DFT results

intermetallic Ca₂PdZn₃ (R-3m, No. 166) by MACE-MPA-0 (machine-learned potential) => softest optical mode frequency at q = 0 (negative if unstable) 84.27 1/cm
TiCoPtGa (I-4m2), at 8 GPa by PBEsol => softest optical mode frequency at q = 0 (negative if unstable) 143.2 1/cm
aluminum nitride Al₂N (R-3m, No. 166) by r2SCAN+D3(BJ) => softest optical mode frequency at q = 0 (negative if unstable) 103.2 1/cm
InPCl₆ (P312, No. 149) by vdW-DF-cx => softest optical mode frequency at q = 0 (negative if unstable) 43.20 1/cm